compound	symmetry	case	method	remark	result
As2W	Cmc21	-1.5% uniaxial deformation along [001], cell otherwise fixed	DFT (r2SCAN)	-	mean nearest-neighbour distance 2.452 Å; minimum distance from As to its nearest neighbors 2.385 Å; longest As bond length in the first coordination shell 2.604 Å
InAl2Sb3	Imm2	-	HSE06@PBE	-	calculated minimum direct band gap 1.400 eV
SrCo2Ga5	Immm	-	hybrid DFT (HSE06)	-	formation energy from the elements -0.19 eV atom⁻¹
Pt5PdS12	C2/m	+1.6% uniaxial strain along [100]	HSE06+D3(BJ)	-	calculated minimum direct band gap 1.284 eV
CGeO4	I-4	-	vdW-DF-cx	-	lowest optical phonon frequency at Γ (imaginary shown as negative) 204.4 cm⁻¹
As4S3Te3	Cm	-	PET-OMAD-S+D3(BJ) (machine-learned potential)	-	formation energy from the elements -0.10 eV atom⁻¹
RbSe2Yb	P63/mmc	in the KYbSe2 lattice	PET-OMat-S (machine-learned potential)	-	bulk modulus K 46 GPa
AgBaLiSe2	Cmme	-	hybrid DFT (HSE06)	-	calculated band gap 2.30 eV
CsScTe2	P63/mmc	-	GW (G0W0@HSE06)	-	calculated minimum direct band gap 2.690 eV
AsGa5P2Sb2	Imm2	-	r2SCAN+D3(BJ)	-	cell volume per atom 23.7 Å^3/atom
SSeSn2Te2	C2	ordering with C2 symmetry, 50% of pairs unlike	DFT (r2SCAN)	doubtful: it includes the strain energy of another functional's geometry	energy per atom referenced to the C2-ordered phase with 100% unlike pairs 1.497 meV/atom
AlRu4Ti5	P4/mmm	-	DFT (r2SCAN)	-	calculated band gap 0.00 eV
SeSn6Te	Pmm2	+1.6% (010) biaxial strain, out-of-plane dimension fixed	DFT (PBEsol)	doubtful	mean density of states in a window of roughly ±0.4 eV centred on EF 0.413 states/eV per atom; ΔE vs. the undeformed cell 4.836 meV/atom
NiO6SSr	P312	-	DFT (PBEsol)	-	formation energy from the elements -1.56 eV atom⁻¹
Cr4InNiSe8	F-43m	uniaxial [001] strain of +0.75%	hybrid DFT (HSE06)	doubtful: the run may have ended in a false, metastable or unconverged electronic or spin state	calculated band gap 0.00 eV
Co4Au5In	P4/mmm	-	DFT (PBEsol)	-	mean density of states in a window of roughly ±0.2 eV centred on EF 1.183 states/eV per atom; spin polarization ratio near the Fermi energy -71.17 %; largest on-site spin moment 1.703 Bohr magnetons